DFT results

PBE+D3(BJ) predicts that WSTe (No. 160) has a lattice parameter along the a axis of 3.327 angstrom, a cell parameter along the c axis of 19.31 angstrom, a density of 9.246 g cm⁻³, an average nearest-neighbor distance ⟨dNN⟩ of 2.523 angstrom and a mean interlayer spacing ⟨d⟩ of 6.437 angstrom.